PtCuAl4 [P4/mmm] | revTPSS | N(E) within ~0.2 eV of E$_F$ 0.357 states/eV per atom
stannite-type Ag$_2$ZnSnS$_4$, +2.4% biaxial strain in the (100) plane | PBEsol | elastic strain energy 4.017 meV atom⁻¹ | mean in-plane normal stress in the tension-positive convention 1.216 GPa
CdI2-type HfSe$_2$, at 4 GPa | PET-OMat-S+D3(BJ) (machine-learned potential) | volume 22.4 Å^3/atom
PtPdNi2Ge4 [Pm], +3% shear strain between [100] and [010] | vdW-DF-cx | N(E) within ~0.2 eV of E$_F$ 0.348 states/eV per atom